Computed values

When monoclinic NaLaCoWO6 in No. 4 is calculated with r2SCAN+U (remark: without LO-TO splitting), the top zone-centre optical mode is 860 cm^-1.